Simulation summary

r²SCAN+U predicts that RbCrClF<sub>2</sub> [Cmcm] has a density of 3.17 g/cm³ and an energy above competing phases of 59 meV/atom.